DFT results

formula & space group & theory & electronic contribution to the dielectric constant & ε_ion & optical index n & birefringence magnitude & reflectance R (hν < Eg) & electronic contribution to the polarizability [Å³ per formula unit] \\
\hline
InTe & R3m & r2SCAN and r2SCAN+rVV10 & 8.56 & 2.15 & 2.93 & 0.108 & 0.241 & 12.2 \\
SrZrSi2O7 & P2_1/c & DFT-r2SCAN & 3.08 & 7.56 & 1.75 & 0.009 & 0.075 & 14.4 \\